DFT results

* Al6AsP2Sb3 [P31m]: r²SCAN mean electron mass 0.17 m_e
* rhombohedral ScZnAlO4 [R3m, #160]: rigid-ion Morse (force field) volume 11.6 Å³/atom
* trigonal InAl2P2As [P3m1, #156], Si substituting for As, site fraction 1/9: DFT-LDA (remark: doubtful: it includes the strain energy of another functional's geometry) substitution energy 2.04 eV
* trigonal MgZnO2 [P3m1, #156], (11-20) face, d_slab = 8.2 Å: GGA-PBE electron affinity 3.67 eV
* monoclinic Ga3Al3NP5 [Cm, #8], neutral Al on the Ga site (next to 2 N and 2 P), 36 atoms per supercell, pure elements as reference: GGA-PBE defect formation energy -0.92 eV
* BiInSe3, neutral In vacancy in a sheet, 20-atom cell: PBE+D3(BJ) work function 6.05 eV
* silica, film, in (0001) orientation,, ca. 7 Å thick: GGA-PBEsol ionization energy 8.42 eV
* rock-salt HfC [Fm-3m], N substituting for C, 1 in 16: r²SCAN density of states within about 0.4 eV of the Fermi level 0.121 states/eV per atom